Calculated properties

According to r2SCAN+rVV10, TeSe₂ (space group C2/m) has a theoretical single-layer band gap of 1.70 eV, a theoretical E_g,dir (monolayer) of 2.06 eV and a theoretical SOC-included band gap E_g of the monolayer of 1.65 eV. At the HSE06 level, N_O in zircon (ZrSiO₄) shows a PL band width W(300 K) for electron capture by the 0 state of 0.77 eV. At the HSE06 level, Zn_Al in AlN shows a spin magnetic moment in the +1 charge state of 2 μ_B, a spin magnetic moment in the 0 charge state of 1 μ_B and a spin magnetic moment in the -1 charge state of 0 μ_B. According to r2SCAN, NbCoB₂(101) surface (space group Pnma) (terminated by 2 Co, with 2 B beneath) has a surface energy per unit area of 3.24 J/m². According to DD-RSH-CAM, Al_Si in kyanite (Al₂SiO₅) (Wyckoff 2i, at 0.31 0.29 0.67 in direct coordinates) (remark: further charges may be stable) has a PL band width W(300 K) for electron capture by the 0 state of 0.93 eV. According to HSE06, S on O's site next to interstitial O in beta-Ga2O3 (space group C2/m) (remark: shallow levels aren't counted) has a most negative stable charge state of -2 e. According to r2SCAN with HSE06 band edges, Sr_Ag in AgBi₃O₂(PO₄)₂ (space group P1) has a zero-phonon energy for hole capture at a centre of charge 0 of 2.80 eV, a Franck–Condon shift for hole capture at charge 0 of 1.25 eV, an average vibrational quantum for hole capture by a center of charge 0 of 43 meV, a lower-bound Huang-Rhys factor for capture of a hole by the defect with charge 0 of 29.3, a crossing-point barrier for nonradiative multiphonon hole capture by the center in charge state 0 of 0.48 eV and a free-to-bound emission peak (radiative hole capture, initial q = 0) of 1.55 eV. At the r2SCAN level, the (100) surface of Sc4HfAg3 (space group P4/mmm) (ending in HfAg2 (out of HfAg3) over 4 Sc and, on the other side, ending in Ag (out of HfAg3) over 4 Sc) shows an averaged surface energy E_surf of 1.45 J/m² and a mean tensile surface stress averaged over in-plane directions of 1.5 N/m. According to HSE06, Fe₃F₈·2H₂O(111) surface (space group P-1) (terminated by 2 H, with O, a half-occupied layer of F and F beneath, from the bulk band edges) has an ionization energy of 5.82 eV. According to r2SCAN+rVV10, CuC₄N₂H₄Cl₂(20-1) surface (space group C2/m) (terminated by 2 H, with 2 C beneath) has a site-projected magnetic moment of the outermost Cu atoms of 0.60 μ_B. According to r2SCAN, CaCr₂Al₁₀(100) surface (space group P4/nmm) (terminated by a half-occupied layer of Al, with 4 Al, CrAl, CrAl, 4 Al, 4 Al, Ca₂Cr₂Al₂, 4 Al, 4 Al, CrAl, CrAl, 4 Al, 4 Al and Ca₂Cr₂Al₂ beneath and, on the other side, terminated by a half-occupied layer of Al, with Ca₂Cr₂Al₂, 4 Al, 4 Al, CrAl, CrAl, 4 Al, 4 Al, Ca₂Cr₂Al₂, 4 Al and 4 Al beneath) has an averaged surface energy E_surf of 1.29 J/m² and a mean tensile surface stress averaged over in-plane directions of 0.4 N/m. According to r2SCAN, Sc₂C(01-13) surface (space group P-3m1) (Sc-terminated, with C beneath) has a surface relaxation Δz of the outer Sc atoms (relative to the slab center, outward positive) of -0.12 Å. At the r2SCAN level, B migration by the interstitial mechanism in ZnO (wurtzite, charge +3) (remark: this method missed its lab check) shows an E_m in the (0 0 1) plane of 1.18 eV. According to r2SCAN, a disordered solid solution of InₓMo₁₋ₓN (x = 0.625) (space group P6₃mc) (remark: The cell didn't keep the structure that is given, since its atoms moved up to 1.7 Å from their sites and it was strained by 5%, so its values are those of a distorted form) has a ΔE_f of -0.03 eV/atom. According to HSE06, a disordered solid solution of GeₓY₁₋ₓTe (x = 0.733) (space group Fm-3m) (remark: The cell didn't keep the structure that is given, since its atoms moved up to 1.3 Å from their sites, so its values are those of a distorted form) has a theoretical band gap E_g of 0.20 eV. At the r2SCAN+rVV10 with HSE06 band edges level, Zr on La's site in La3CuSiSe7 (space group P63) (in the growth that favours it most) shows a defect formation energy at the valence band maximum (q = +1) of -0.15 eV, a defect formation energy at the valence band maximum (q = 0) of 1.49 eV and a defect formation energy at the valence band maximum (q = -1) of 4.06 eV.